NiCl₂ (101̄4) surface, ligand transfer Cl* + H(Me2amd) → Me2amd* + HCl (Me2amd = N,N'-dimethylacetamidinate), which hands Me2amd to a top Ni atom (originally bonded to 5 Cl), cell area 1.44 nm² / r2SCAN+rVV10 (remark: the saddle may be that of another motion) / Bader atomic charge of the reacting chlorine atom in the transition-state structure: -0.32 e / Bader atomic charge of the reacting hydrogen atom in the transition-state structure: 0.35 e